Relaxed structures from a DFT study of Ti on Ga's site at the threading edge (a-type) dislocation in GaN (P63mc)

They can include metastable forms and reference structures, such as a clean host or a free molecule. Learned potentials proposed many of the starting structures, and made any amorphous part.

The defect in the dipole's cell (Ga339N340Ti, charge -1), relaxed in r2SCAN:
680
Lattice="27.1075 0 -0.0001 1.6682 27.6389 -0.0003 0 0 10.3674" pbc="T T T"
Ga 16.053 0.319 -0.001
Ga 12.653 0.537 0
Ga 5.915 0.704 0
Ga 9.271 0.704 0
Ga 7.601 3.47 0
Ga 10.727 17.367 -0.001
Ga 21.278 19.752 0.04
Ga 6.076 20.146 -0.001
Ga 12.32 20.103 -0.001
Ga 9.204 20.165 0
Ga 9.248 25.639 -0.001
N 18.041 8.446 1.947
N 21.163 8.383 1.947
N 24.295 8.409 1.946
N 27.407 8.527 1.945
N 14.952 8.588 1.946
N 3.338 8.743 1.938
N 11.936 8.803 1.935
N 6.165 9.149 1.892
N 9.121 9.19 1.886
N 19.65 11.204 1.938
N 22.71 11.173 1.937
N 16.62 11.344 1.94
N 25.761 11.259 1.937
N 1.659 11.463 1.937
N 13.628 11.546 1.937
N 4.591 11.775 1.924
N 10.695 11.823 1.922
N 7.639 11.92 1.918
N 21.19 13.954 1.926
N 24.218 13.985 1.926
N 18.186 14.095 1.932
N 27.208 14.186 1.933
N 15.206 14.305 1.937
N 3.065 14.46 1.933
N 12.23 14.523 1.933
N 6.103 14.623 1.931
N 9.185 14.642 1.932
N 22.709 16.682 1.899
N 19.731 16.823 1.917
N 25.676 16.888 1.923
N 16.768 17.063 1.933
N 1.529 17.173 1.934
N 4.565 17.343 1.937
N 13.774 17.255 1.937
N 7.646 17.41 1.939
N 10.729 17.38 1.939
N 24.121 19.538 1.885
N 18.396 19.803 1.915
N 27.029 19.878 1.927
N 15.388 19.983 1.937
N 2.972 20.054 1.938
N 12.316 20.111 1.943
N 6.077 20.15 1.943
N 9.203 20.169 1.945
N 25.003 22.472 1.938
N 20.398 22.557 1.946
N 28.266 22.692 1.944
N 4.392 22.832 1.949
N 19.448 0.127 1.969
N 22.803 0.143 1.963
N 16.044 0.309 1.966
N 26.22 0.322 1.96
N 2.521 0.515 1.962
N 12.65 0.512 1.965
N 5.913 0.684 1.968
N 9.267 0.686 1.969
N 17.823 2.913 1.963
N 21.131 2.862 1.96
N 24.449 2.91 1.96
N 0.721 3.061 1.961
N 14.46 3.074 1.963
N 4.139 3.259 1.966
N 11.054 3.28 1.968
N 7.599 3.461 1.981
N 19.522 5.623 1.956
N 22.769 5.612 1.956
N 16.262 5.712 1.959
N 26.041 5.683 1.957
N 2.263 5.842 1.962
N 12.947 5.882 1.962
N 5.684 6.113 1.974
N 9.533 6.159 1.973
N 21.314 19.595 1.951
N 17.265 22.624 1.952
N 14.045 22.794 1.952
N 7.617 22.902 1.952
N 10.833 22.889 1.953
N 22.837 24.955 1.966
N 19.243 25.189 1.973
N 26.312 25.219 1.957
N 2.598 25.424 1.955
N 15.871 25.394 1.958
N 5.941 25.574 1.958
N 9.245 25.624 1.96
N 12.544 25.56 1.96
Ga 22.655 18.488 2.533
Ga 19.825 18.678 2.533
Ga 18.836 21.585 2.546
Ti 20.915 24.166 2.499
Ga 19.469 1.989 2.589
Ga 22.793 1.999 2.588
Ga 16.105 2.147 2.591
Ga 26.17 2.156 2.59
Ga 2.469 2.348 2.594
Ga 12.715 2.348 2.595
Ga 5.899 2.536 2.598
Ga 9.299 2.541 2.598
Ga 21.141 4.709 2.589
Ga 17.872 4.761 2.59
Ga 24.418 4.754 2.589
Ga 0.634 4.893 2.591
Ga 14.563 4.91 2.591
Ga 4.027 5.089 2.598
Ga 11.178 5.115 2.596
Ga 7.592 5.321 2.635
Ga 19.583 7.468 2.591
Ga 22.736 7.456 2.591
Ga 25.89 7.523 2.592
Ga 16.447 7.554 2.592
Ga 1.905 7.663 2.594
Ga 13.352 7.705 2.593
Ga 4.935 7.874 2.596
Ga 10.348 7.914 2.593
Ga 21.171 10.223 2.589
Ga 24.259 10.247 2.59
Ga 18.095 10.288 2.59
Ga 15.059 10.434 2.59
Ga 27.325 10.366 2.591
Ga 3.229 10.581 2.589
Ga 12.065 10.642 2.587
Ga 6.149 10.942 2.589
Ga 9.147 10.974 2.587
Ga 19.653 13.037 2.584
Ga 22.71 13.003 2.584
Ga 25.762 13.09 2.586
Ga 16.64 13.187 2.586
Ga 1.659 13.301 2.587
Ga 13.654 13.391 2.587
Ga 4.624 13.587 2.59
Ga 10.681 13.632 2.59
Ga 7.649 13.717 2.59
Ga 21.185 15.776 2.571
Ga 24.23 15.803 2.575
Ga 18.195 15.936 2.574
Ga 27.228 16.017 2.584
Ga 15.22 16.151 2.585
Ga 3.09 16.287 2.588
Ga 12.224 16.35 2.589
Ga 6.12 16.44 2.591
Ga 9.182 16.459 2.591
Ga 25.656 18.699 2.581
Ga 16.852 18.907 2.579
Ga 1.494 19.006 2.585
Ga 13.824 19.09 2.587
Ga 4.547 19.17 2.589
Ga 7.645 19.236 2.59
Ga 10.748 19.207 2.59
Ga 26.733 21.686 2.578
Ga 15.614 21.805 2.576
Ga 2.816 21.876 2.584
Ga 12.418 21.94 2.586
Ga 6.022 21.979 2.587
Ga 9.223 22 2.588
Ga 24.65 24.276 2.578
Ga 17.491 24.433 2.577
Ga 28.064 24.506 2.583
Ga 14.168 24.621 2.585
Ga 4.304 24.661 2.586
Ga 7.604 24.736 2.588
Ga 10.88 24.723 2.588
Ga 22.8 26.853 2.581
Ga 19.362 27.025 2.589
Ga 26.223 27.05 2.586
Ga 15.967 27.221 2.591
Ga 2.528 27.251 2.589
Ga 5.916 27.412 2.59
Ga 12.593 27.399 2.591
Ga 9.258 27.467 2.592
Ga 7.655 8.438 2.718
Ga 23.762 21.2 2.671
N 21.142 4.722 4.548
N 17.874 4.776 4.549
N 24.418 4.771 4.548
N 0.63 4.917 4.549
N 16.455 7.547 4.537
N 19.585 7.464 4.539
N 22.736 7.454 4.539
N 25.885 7.521 4.537
N 1.89 7.655 4.533
N 13.373 7.691 4.532
N 4.905 7.85 4.524
N 10.386 7.885 4.521
N 7.66 8.145 4.512
N 21.171 10.208 4.532
N 24.265 10.233 4.532
N 18.09 10.269 4.533
N 27.335 10.347 4.531
N 15.052 10.41 4.532
N 3.242 10.561 4.528
N 12.057 10.62 4.527
N 6.167 10.897 4.507
N 9.135 10.933 4.503
N 19.643 13.01 4.524
N 22.717 12.979 4.523
N 25.782 13.066 4.524
N 16.62 13.156 4.527
N 1.681 13.279 4.527
N 13.635 13.365 4.529
N 4.643 13.562 4.521
N 10.666 13.608 4.521
N 7.651 13.695 4.517
N 21.182 15.736 4.509
N 24.259 15.768 4.509
N 18.162 15.889 4.514
N 27.245 15.999 4.522
N 15.201 16.123 4.528
N 3.106 16.266 4.527
N 12.209 16.329 4.529
N 6.128 16.424 4.527
N 9.177 16.443 4.528
N 22.727 18.414 4.459
N 19.739 18.582 4.473
N 25.646 18.698 4.509
N 16.839 18.883 4.524
N 1.495 18.991 4.528
N 13.816 19.073 4.533
N 4.549 19.16 4.533
N 7.645 19.229 4.535
N 10.744 19.197 4.535
N 23.567 21.314 4.511
N 18.847 21.583 4.517
N 26.705 21.696 4.535
N 15.622 21.804 4.538
N 2.81 21.881 4.54
N 12.421 21.942 4.543
N 6.021 21.983 4.542
N 9.223 22.003 4.543
N 20.94 24.214 4.502
N 24.628 24.316 4.549
N 17.517 24.467 4.549
N 28.055 24.532 4.548
N 4.302 24.681 4.549
N 7.604 24.751 4.55
N 19.466 2.017 4.555
N 22.796 2.023 4.554
N 16.105 2.176 4.555
N 26.172 2.189 4.551
N 2.47 2.381 4.556
N 12.715 2.378 4.559
N 5.9 2.56 4.567
N 9.297 2.563 4.568
N 14.569 4.929 4.551
N 4.024 5.117 4.559
N 11.183 5.139 4.56
N 7.596 5.33 4.593
N 14.174 24.64 4.55
N 10.881 24.737 4.55
N 22.786 26.885 4.559
N 19.369 27.055 4.557
N 26.222 27.089 4.551
N 2.528 27.285 4.552
N 15.969 27.253 4.556
N 5.918 27.438 4.556
N 12.592 27.424 4.557
N 9.259 27.488 4.557
Ga 24.055 19.579 5.147
Ga 24.94 22.465 5.144
Ga 19.443 0.162 5.183
Ga 22.804 0.17 5.179
Ga 16.04 0.34 5.189
Ga 26.218 0.354 5.181
Ga 2.521 0.546 5.183
Ga 12.651 0.537 5.185
Ga 5.914 0.703 5.184
Ga 9.271 0.703 5.184
Ga 17.82 2.938 5.181
Ga 21.131 2.881 5.18
Ga 24.45 2.934 5.179
Ga 0.72 3.092 5.181
Ga 14.461 3.101 5.182
Ga 4.139 3.292 5.182
Ga 11.056 3.31 5.182
Ga 7.601 3.469 5.184
Ga 19.523 5.632 5.179
Ga 22.768 5.623 5.179
Ga 16.266 5.722 5.177
Ga 26.037 5.697 5.177
Ga 2.256 5.856 5.175
Ga 12.955 5.893 5.173
Ga 5.686 6.138 5.171
Ga 9.53 6.19 5.169
Ga 18.043 8.439 5.181
Ga 21.163 8.381 5.181
Ga 24.293 8.406 5.181
Ga 27.403 8.518 5.182
Ga 14.959 8.575 5.181
Ga 3.332 8.725 5.182
Ga 11.948 8.782 5.18
Ga 6.2 9.095 5.163
Ga 9.096 9.136 5.159
Ga 19.646 11.193 5.181
Ga 22.711 11.164 5.181
Ga 25.768 11.247 5.182
Ga 16.613 11.326 5.18
Ga 1.669 11.446 5.18
Ga 13.623 11.526 5.179
Ga 4.613 11.749 5.176
Ga 10.68 11.797 5.176
Ga 7.642 11.897 5.175
Ga 21.186 13.938 5.177
Ga 24.227 13.969 5.18
Ga 18.174 14.073 5.179
Ga 27.22 14.173 5.178
Ga 15.196 14.285 5.178
Ga 3.082 14.44 5.179
Ga 12.218 14.503 5.18
Ga 6.113 14.608 5.18
Ga 9.181 14.627 5.18
Ga 22.716 16.653 5.18
Ga 19.713 16.775 5.177
Ga 25.673 16.885 5.171
Ga 16.766 17.043 5.176
Ga 1.536 17.155 5.178
Ga 13.77 17.237 5.182
Ga 4.571 17.33 5.182
Ga 7.648 17.401 5.182
Ga 10.727 17.367 5.183
Ga 18.431 19.765 5.187
Ga 27.003 19.865 5.175
Ga 2.961 20.045 5.181
Ga 15.405 19.966 5.183
Ga 6.075 20.146 5.183
Ga 12.323 20.102 5.184
Ga 9.205 20.165 5.184
Ga 17.287 22.623 5.182
Ga 28.243 22.695 5.169
Ga 4.385 22.841 5.179
Ga 14.065 22.795 5.181
Ga 7.618 22.908 5.182
Ga 10.841 22.893 5.182
Ga 22.808 25.005 5.184
Ga 19.251 25.228 5.202
Ga 26.293 25.249 5.179
Ga 2.59 25.449 5.18
Ga 15.886 25.411 5.186
Ga 5.94 25.592 5.181
Ga 9.248 25.638 5.183
Ga 12.552 25.573 5.183
Ga 21.282 19.241 5.279
Ga 20.36 22.529 5.287
N 22.798 0.14 7.148
N 26.219 0.322 7.144
N 2.521 0.515 7.145
N 12.65 0.511 7.149
N 17.821 2.917 7.147
N 21.13 2.864 7.144
N 24.448 2.909 7.144
N 0.721 3.061 7.145
N 14.459 3.076 7.148
N 19.522 5.624 7.14
N 22.769 5.613 7.139
N 16.261 5.714 7.143
N 26.041 5.684 7.141
N 2.263 5.842 7.146
N 12.947 5.883 7.146
N 18.041 8.447 7.131
N 21.163 8.384 7.131
N 24.295 8.41 7.13
N 27.407 8.527 7.129
N 14.952 8.589 7.129
N 3.338 8.743 7.122
N 11.936 8.803 7.119
N 6.165 9.15 7.075
N 9.121 9.19 7.07
N 19.65 11.205 7.122
N 22.709 11.174 7.121
N 16.62 11.344 7.124
N 25.761 11.261 7.122
N 1.658 11.464 7.12
N 13.628 11.546 7.121
N 4.591 11.776 7.107
N 10.695 11.823 7.105
N 7.638 11.921 7.102
N 21.19 13.958 7.109
N 24.216 13.99 7.112
N 18.186 14.096 7.116
N 27.207 14.188 7.116
N 15.206 14.305 7.12
N 3.064 14.461 7.117
N 12.23 14.523 7.117
N 6.103 14.623 7.115
N 9.184 14.642 7.116
N 22.707 16.701 7.099
N 19.726 16.826 7.104
N 25.672 16.89 7.102
N 16.768 17.063 7.114
N 1.527 17.174 7.118
N 4.564 17.343 7.121
N 13.774 17.256 7.121
N 7.645 17.41 7.123
N 10.729 17.38 7.123
N 21.286 19.546 7.063
N 24.107 19.545 7.06
N 18.395 19.806 7.106
N 27.024 19.881 7.114
N 15.387 19.985 7.121
N 2.97 20.054 7.122
N 12.315 20.112 7.127
N 6.077 20.15 7.127
N 9.202 20.169 7.128
N 20.447 22.464 7.107
N 25.021 22.488 7.094
N 17.267 22.625 7.123
N 28.271 22.694 7.122
N 4.393 22.833 7.131
N 14.048 22.794 7.132
N 7.618 22.902 7.135
N 10.834 22.889 7.135
N 26.303 25.22 7.142
N 2.596 25.424 7.139
N 15.882 25.392 7.144
N 5.94 25.574 7.142
N 9.246 25.624 7.144
N 12.547 25.559 7.144
N 19.445 0.138 7.152
N 16.043 0.314 7.152
N 5.913 0.683 7.152
N 9.268 0.686 7.153
N 4.139 3.259 7.15
N 11.054 3.28 7.152
N 7.599 3.461 7.165
N 5.683 6.113 7.157
N 9.533 6.159 7.156
N 22.79 24.959 7.156
N 19.275 25.199 7.159
Ga 19.467 1.993 7.775
Ga 22.791 1.997 7.772
Ga 16.105 2.148 7.778
Ga 26.169 2.156 7.774
Ga 2.469 2.348 7.778
Ga 12.715 2.348 7.779
Ga 5.899 2.536 7.782
Ga 9.299 2.541 7.782
Ga 21.141 4.71 7.774
Ga 17.871 4.763 7.774
Ga 24.417 4.754 7.773
Ga 0.634 4.893 7.775
Ga 14.563 4.911 7.775
Ga 4.027 5.09 7.782
Ga 11.178 5.115 7.78
Ga 7.592 5.321 7.819
Ga 19.583 7.469 7.775
Ga 22.737 7.457 7.775
Ga 25.89 7.523 7.776
Ga 16.447 7.555 7.776
Ga 1.905 7.664 7.778
Ga 13.352 7.705 7.777
Ga 4.935 7.874 7.779
Ga 10.348 7.914 7.776
Ga 21.171 10.224 7.774
Ga 24.258 10.248 7.775
Ga 18.096 10.289 7.775
Ga 15.059 10.434 7.775
Ga 27.324 10.367 7.775
Ga 3.229 10.581 7.773
Ga 12.065 10.642 7.771
Ga 6.149 10.942 7.773
Ga 9.147 10.974 7.771
Ga 19.654 13.039 7.771
Ga 22.709 13.005 7.77
Ga 25.76 13.093 7.772
Ga 16.64 13.187 7.772
Ga 1.658 13.302 7.771
Ga 13.654 13.391 7.771
Ga 4.623 13.588 7.774
Ga 10.681 13.633 7.774
Ga 7.649 13.717 7.774
Ga 21.183 15.78 7.764
Ga 24.228 15.809 7.771
Ga 18.192 15.935 7.772
Ga 27.224 16.019 7.768
Ga 15.22 16.151 7.77
Ga 3.088 16.288 7.772
Ga 12.224 16.35 7.774
Ga 6.12 16.44 7.775
Ga 9.182 16.459 7.775
Ga 22.658 18.515 7.775
Ga 19.798 18.679 7.781
Ga 25.649 18.701 7.763
Ga 16.847 18.908 7.768
Ga 1.491 19.007 7.77
Ga 13.823 19.091 7.773
Ga 4.546 19.17 7.773
Ga 7.645 19.237 7.774
Ga 10.748 19.208 7.774
Ga 18.852 21.598 7.771
Ga 26.745 21.694 7.764
Ga 15.619 21.808 7.767
Ga 2.818 21.878 7.766
Ga 12.419 21.941 7.77
Ga 6.023 21.979 7.77
Ga 9.223 22 7.771
Ga 20.947 24.142 7.809
Ga 24.637 24.272 7.768
Ga 17.521 24.433 7.765
Ga 28.062 24.508 7.766
Ga 14.175 24.621 7.77
Ga 4.304 24.661 7.769
Ga 7.604 24.736 7.772
Ga 10.882 24.723 7.772
Ga 22.781 26.851 7.769
Ga 19.369 27.016 7.782
Ga 26.219 27.051 7.769
Ga 15.97 27.22 7.776
Ga 2.527 27.251 7.772
Ga 5.916 27.412 7.774
Ga 12.594 27.399 7.775
Ga 9.259 27.467 7.775
Ga 7.654 8.438 7.901
Ga 23.834 21.215 7.861
N 19.465 2.009 9.741
N 22.796 2.022 9.737
N 16.109 2.165 9.741
N 26.173 2.191 9.735
N 2.47 2.383 9.74
N 12.715 2.379 9.743
N 21.142 4.721 9.733
N 17.874 4.774 9.734
N 24.418 4.771 9.732
N 0.63 4.918 9.733
N 14.571 4.926 9.735
N 4.024 5.118 9.743
N 11.184 5.139 9.743
N 16.456 7.547 9.721
N 19.586 7.464 9.723
N 22.736 7.455 9.723
N 25.884 7.522 9.721
N 1.889 7.657 9.716
N 13.374 7.69 9.716
N 4.905 7.85 9.707
N 10.387 7.885 9.704
N 7.66 8.145 9.695
N 21.171 10.21 9.716
N 24.263 10.236 9.716
N 18.092 10.271 9.717
N 15.054 10.412 9.716
N 27.331 10.351 9.716
N 3.241 10.561 9.712
N 12.058 10.619 9.711
N 6.167 10.897 9.69
N 9.135 10.932 9.687
N 19.647 13.017 9.708
N 22.713 12.987 9.708
N 25.772 13.078 9.71
N 16.627 13.162 9.712
N 1.679 13.278 9.711
N 13.637 13.364 9.713
N 4.643 13.561 9.705
N 10.666 13.607 9.705
N 7.651 13.695 9.701
N 21.18 15.753 9.691
N 24.23 15.801 9.7
N 18.181 15.908 9.706
N 27.243 15.996 9.706
N 15.202 16.121 9.712
N 3.106 16.265 9.711
N 12.209 16.328 9.713
N 6.128 16.423 9.711
N 9.177 16.442 9.712
N 22.645 18.52 9.683
N 19.782 18.638 9.697
N 25.656 18.687 9.689
N 16.822 18.874 9.706
N 1.5 18.989 9.712
N 13.809 19.072 9.717
N 4.551 19.159 9.717
N 7.644 19.228 9.719
N 10.741 19.196 9.719
N 23.728 21.308 9.678
N 18.731 21.603 9.709
N 26.754 21.702 9.72
N 15.586 21.81 9.725
N 2.827 21.882 9.723
N 12.408 21.943 9.726
N 6.025 21.983 9.725
N 9.22 22.003 9.727
N 24.649 24.316 9.733
N 17.516 24.471 9.735
N 28.065 24.536 9.73
N 14.172 24.644 9.734
N 4.305 24.683 9.732
N 10.88 24.739 9.734
N 7.604 24.752 9.733
N 22.791 26.878 9.745
N 26.226 27.094 9.734
N 2.53 27.288 9.735
N 15.969 27.255 9.74
N 5.919 27.44 9.739
N 12.591 27.426 9.741
N 9.259 27.49 9.741
N 5.9 2.561 9.75
N 9.297 2.564 9.751
N 7.597 5.331 9.776
N 20.995 24.151 9.784
N 19.379 27.018 9.752
Ga 6.2 9.095 10.347
Ga 9.097 9.136 10.342
Ga 22.678 16.742 10.347
Ga 24.07 19.572 10.335
Ga 18.415 19.786 10.34
Ga 20.646 22.127 10.339
Ga 25.007 22.478 10.346
Ga 22.806 24.976 10.349
Ga 19.444 0.146 10.362
Ga 22.802 0.165 10.358
Ga 26.22 0.357 10.364
Ga 2.522 0.548 10.366
Ga 17.821 2.933 10.365
Ga 21.13 2.877 10.363
Ga 24.45 2.934 10.362
Ga 0.72 3.093 10.364
Ga 14.464 3.095 10.365
Ga 4.139 3.293 10.366
Ga 11.057 3.31 10.365
Ga 19.523 5.632 10.363
Ga 22.767 5.623 10.362
Ga 16.268 5.721 10.361
Ga 26.037 5.698 10.361
Ga 2.256 5.857 10.358
Ga 12.957 5.891 10.356
Ga 5.686 6.138 10.355
Ga 9.531 6.19 10.352
Ga 18.044 8.441 10.365
Ga 21.163 8.383 10.364
Ga 24.292 8.408 10.364
Ga 27.402 8.521 10.365
Ga 14.96 8.575 10.365
Ga 3.332 8.725 10.366
Ga 11.949 8.781 10.363
Ga 19.647 11.199 10.364
Ga 22.71 11.171 10.364
Ga 16.616 11.331 10.364
Ga 25.764 11.255 10.364
Ga 1.668 11.446 10.364
Ga 13.624 11.526 10.363
Ga 4.613 11.749 10.36
Ga 10.681 11.797 10.359
Ga 7.642 11.897 10.358
Ga 21.187 13.959 10.36
Ga 24.214 13.994 10.361
Ga 18.183 14.09 10.36
Ga 27.218 14.172 10.362
Ga 15.198 14.285 10.361
Ga 3.081 14.44 10.363
Ga 12.219 14.502 10.364
Ga 6.113 14.608 10.363
Ga 9.181 14.627 10.364
Ga 19.74 16.848 10.352
Ga 25.67 16.883 10.357
Ga 16.771 17.043 10.358
Ga 1.534 17.154 10.361
Ga 13.772 17.237 10.364
Ga 4.571 17.329 10.365
Ga 7.647 17.4 10.366
Ga 27.007 19.865 10.354
Ga 2.964 20.045 10.364
Ga 15.399 19.971 10.362
Ga 17.274 22.627 10.358
Ga 28.27 22.701 10.358
Ga 4.393 22.842 10.363
Ga 14.05 22.798 10.364
Ga 7.618 22.909 10.366
Ga 10.836 22.894 10.366
Ga 19.301 25.138 10.35
Ga 26.302 25.254 10.359
Ga 15.892 25.411 10.363
Ga 2.594 25.453 10.363
Ga 5.941 25.594 10.365
Ga 12.551 25.575 10.365
